First-principles data

compound & symmetry & system & method & remark & result \\
\hline
Nb$_{3}$Mo$_{3}$Al$_{2}$C$_{4}$ & P3m1, no. 156 & V$_{\mathrm{Al}}^{0}$ (next to 6 Al and 6 Mo), vs. pure elements, 48 atoms/cell & r2SCAN & - & ΔE$_{f}$ 1.75 eV \\
γ-Ti3O5 & C2/c & Li substituting for Ti (site 2 of 2), 1 in 12 & LDA & - & DOS within ~0.4 eV of E$_{F}$ 0.589 states/eV per atom \\
Sr2Sn3O8 & C2/m & (110) surface, 5.6 Å film & HISS & - & ionization energy 6.97 eV \\
PtAu$_{2}$Zn & P4mm, no. 99 & Al$_{\mathrm{Zn}}$, substituted fraction x = 1/8 & r2SCAN+rVV10 & - & ΔE$_{sub}$ -0.94 eV \\
Ta9Zn2Pd25 & C2 & far pair & HSE06 & - & DOS within ~0.4 eV of E$_{F}$ 0.312 states/eV per atom \\
ThCrS$_{3}$(001) surface & Pnma, no. 62 & thickness t = 8.8 Å & r2SCAN & not the ground state & γ$_{surf}$ 0.83 J/m2 \\
SrPdPt2O6 & Cmmm & Bi substituting for Pd, 1 in 4 & PBEsol & - & DOS within ~0.4 eV of E$_{F}$ 0.229 states/eV per atom \\
Li$_{2}$YLuS$_{4}$ & I-4m2, no. 119 & - & LDA & - & volume 18.7 Å3/atom \\
LiLuTe$_{2}$ & R-3m, no. 166 & - & PBEsol & - & bulk modulus B$_{0}$ 37 GPa \\
Sr$_{2}$Au$_{2}$Al & Fdd2, no. 43 & - & r2SCAN & - & lattice constant a 11.08 Å; length of lattice vector b 15.82 Å; c-axis lattice parameter 6.100 Å; D$_{calc}$ 7.408 g/cm³; mean nearest-neighbour distance 2.856 Å; smallest interatomic separation 2.609 Å \\
β-molybdenum digermanide & I4/mmm, no. 139 & Pb$_{\mathrm{Mo}}$, substituted fraction x = 1/9 & r2SCAN & - & DOS within ~0.4 eV of E$_{F}$ 0.300 states/eV per atom \\
WRuB$_{4}$ & P-6m2, no. 187 & - & OFR2 & doubtful: it includes the strain energy of another functional's geometry & enthalpy of formation -0.32 eV per atom \\
HfW3C4 & P-1 & Zr substituting for W (site 2 of 2), 1 in 12 & PBEsol & doubtful: the cells may differ in a second way, such as a distortion that only some of them made, so their differences needn't come from the stated change & DOS within ~0.4 eV of E$_{F}$ 0.310 states/eV per atom \\
TaCo$_{2}$Al$_{5}$ & I4/mmm, no. 139 & V$_{\mathrm{Ta}}^{0}$, periodic cell with 40 atoms & PBEsol & - & DOS within ~0.4 eV of E$_{F}$ 0.355 states/eV per atom \\
Hf2Co3Si4 & P21/c & (001) surface, 9.6 Å film & r2SCAN-L & - & theoretical E$_{gap}$ 0.00 eV \\
RbCrSe$_{2}$(11-20) surface & P-3m1, no. 164 & thickness t = 7.6 Å & SevenNet-0 (machine-learned potential) & - & γ$_{surf}$ 0.28 J/m2 \\